Simulation summary

hexagonal CuAgSr (No. 187) by TM -> electronic DOS in a window of about ±0.2 eV centered on the Fermi energy 0.392 states/eV per atom, ⟨v_F⟩ 7.192 10⁵ m/s
tetragonal Rh₂YAs₂(1 0 0) surface (No. 129), 4.2 Å slab by DFT-r2SCAN -> work function φ 4.32 eV
La3NOS2 (C2/m), (110) surface, 7.8 Å film by DFT-HSE06 -> calculated E_gap 2.81 eV
trigonal VMo₃Se₇Te (No. 156) by DFT (LDA) -> electronic DOS in a window of about ±0.4 eV centered on the Fermi energy 0.241 states/eV per atom, spin polarization around the Fermi energy -11.67 %, highest spin magnetic moment among all atomic sites 0.978 μ_B
hexagonal Ru₃Sc₃BP₂(101̄0) surface (No. 189), 5.6 Å slab by HSE12s -> calculated E_gap 0.00 eV
Ca4MgTe3S2 (Imm2) by DFT-PBEsol -> formation energy from the elements -1.64 eV per atom
tetragonal Hf₂SrBa₂O₇ (No. 139), substitutional Ca on the Ba site, 1 of 4 replaced by DFT-HSE06 -> calculated widest gap in the density of states around E_F 5.230 eV, calculated highest occupied to lowest unoccupied eigenvalue gap 5.230 eV
tetragonal ZnPt₉Fe₂ (No. 123), neutral Pt monovacancy (site 1 of 4), cell size N_atoms = 48 by DFT-PBEsol -> electronic DOS in a window of about ±0.4 eV centered on the Fermi energy 0.892 states/eV per atom, spin polarization around the Fermi energy -20.73 %, total magnetization of the cell 33.34 μ_B, highest spin magnetic moment among all atomic sites 3.253 μ_B
orthorhombic SnZrS₃Se (No. 31), two-dimensional structure, 5-layer-thick film by HSE06+D3 (remark: doubtful) -> electron affinity (EA) 5.99 eV
hexagonal Au₂YMg(101̄0) surface (No. 194), 12.0 Å slab by DFT (LDA) -> work function φ 3.41 eV
tetragonal Cd₄O₂TeSe (No. 82) by MACE-MPA-0 (machine-learned potential) -> V/N 23.4 Å3/atom
Pb2CdSeTe2 (P-3m1), As substituting for Te, 1 in 8 by r²SCAN-L (remark: doubtful: the moment doesn't fit the electron count, so bands are partly filled on this k-mesh) -> total magnetization of the cell 0.889 μ_B, highest spin magnetic moment among all atomic sites 0.101 μ_B
orthorhombic Ir₂Mn₃CrTi₆ (No. 38) by DFT-r2SCAN -> theoretical density 8.803 g/cm³, average nearest-neighbour interatomic distance 2.596 Å, lattice parameter a 6.088 Å, lattice parameter b 4.268 Å, cell length c 12.90 Å, mean interatomic distance between manganese and its 8 nearest neighbouring atoms 2.617 Å
trigonal V₂WNbS₈ (No. 156) by r²SCAN+D3(BJ) -> electronic DOS in a window of about ±0.4 eV centered on the Fermi energy 0.255 states/eV per atom, spin polarization around the Fermi energy -40.06 %, highest spin magnetic moment among all atomic sites 0.976 μ_B
YTi2Al4 (I4/mmm) by PET-OMat-S (machine-learned potential) (remark: without LO-TO splitting) -> highest phonon wavenumber at q = 0 (without LO–TO splitting) 330 cm^-1
tetragonal PtB(1 0 0) surface (No. 139), 9.5 Å slab by r²SCAN+D3(BJ)-ATM+SOC -> work function φ 5.16 eV